Calculated properties

Q: What does rev-vdW-DF2 give for GeSb2Se2Te2 [No. 160]?
A: The length of lattice vector a is 4.146 Å, the c-axis length is 40.18 Å, the calculated density is 6.075 g/cm³, the average nearest-neighbor distance ⟨dNN⟩ is 2.883 Å and the average interlayer distance d is 13.39 Å.